CsLiPt in P63/mmc by GGA-PBE => formation energy from the elements -0.10 eV per atom
Li2MnTeO6 in P-31c by r²SCAN+U, quasi-harmonic to first order => average linear thermal expansion coefficient at room temperature (r2SCAN+U) 12.0 ×10⁻⁶ K⁻¹, linear expansion coefficient α averaged over 300–1000 K using r2SCAN with a Hubbard U correction 14.3 ×10⁻⁶ K⁻¹, Grüneisen γ (r²SCAN+U, 300 K) 0.92
orthorhombic KAuO in No. 74 by HSE => formation energy from the elements -0.79 eV per atom
monoclinic BeW₃N₆ in No. 6 by r²SCAN => formation energy from the elements -0.57 eV per atom
orthorhombic W₂IrB₂ in No. 71 by r²SCAN => shear modulus 176.3 GPa, E 454 GPa
alpha-Al₄SiC₄ by r²SCAN => density ρ 3.03 g/cc, energy relative to competing phases 149 meV per atom, atomisation energy per atom 5.59 eV per atom; vs experiment: density 3.03 g/cm³ (hexagonal)
orthorhombic MgMnAlO₄ in No. 74 by r²SCAN+U => density ρ 3.98 g/cc, energy relative to competing phases 28 meV per atom
cubic PdBiSb in No. 198 by r²SCAN (remark: the crystal is unstable) => −ΔE for reaction with S(s) 0.76 eV per atom
MgVSi2O6 in C2/c by r²SCAN+U => cell volume per atom 11.1 A^3/atom
Li10Ge5IrO18 in P1 by r²SCAN => formation energy from the elements -1.93 eV per atom
LaEu2F7 in Imm2 by r²SCAN => formation energy from the elements -4.22 eV per atom
tetragonal TaMn₄As₄F in No. 82 by HSE => computed minimum direct energy gap 1.83 eV
monoclinic Mn₅Pd₁₄ in No. 12 by GGA-PBE => maximum local magnetic moment 3.95 μ_B, μ0M 0.00 T, absolute spin polarisation at the Fermi level 0.0 %, ferromagnetic stabilization energy relative to the lowest competing magnetic order -8.6 meV per magnetic atom
tetragonal ThP₂S₆ in No. 84 by HSE => computed minimum direct energy gap 3.65 eV, computed energy gap including spin-orbit interaction 3.49 eV
rhombohedral Cr₂SbAsO₆ in No. 146 by r²SCAN+rVV10 => cell volume per atom 13.6 A^3/atom
NaCl-type SnTe by r²SCAN with spin-orbit coupling => E_inv (r2SCAN, negative for inverted bands) -0.09 eV